intermetallic Pd4AuSn [C2] by MS-B86bl → calculated band gap 0.0 eV
AcLaTl2Se4 [P2/m] by optB86b-vdW → calculated band gap 1.8 eV